LiPt6Cd (P4/mmm)
functional: PBE
average DOS within approximately ±0.4 eV of the Fermi level: 0.717 states/eV per atom

C11b WSi2, neutral point defect Si_W, supercell size: 27 atoms
functional: PBE
average DOS within approximately ±0.4 eV of the Fermi level: 0.231 states/eV per atom